Computed values

## gas-phase reaction of RhCl(CO)2 with NH3 giving the oxidative-addition product RhH(NH2)Cl(CO)2
r2SCAN-D4//ωB97X-D3(BJ) results
remark: the same calculation in ωB97M-V missed its lab check on transition metals' reaction enthalpies
reaction enthalpy at 298 K: 7.1 kJ/mol